Q: What does HSE06 hybrid DFT give for Cu on Al's site in α-Al2O3 [R-3c] (net spin 2 μB at charge 0 and 1 μB at charge -1) (remark: such energies were too low in their lab check)?
A: The vertical emission energy for radiative electron capture at charge state 0 is 4.36 eV, the Franck-Condon photoionization energy for electron release from charge -1 is 6.65 eV, the vertical luminescence energy for valence-band hole capture, initial defect charge -1 is 1.46 eV and the vertical optical transition energy for hole ionization at q = 0 is 3.76 eV.

Task: estimate the HSE06 hybrid DFT result for a substitutional Al impurity at the Ti site in rutile titanium dioxide (net spin 1 μB at charge 0 and 0 μB at charge -1) (remark: depends on the cell's size; such energies were too low in their lab check).
Answer: vertical emission energy for radiative electron capture at charge state 0 1.60 eV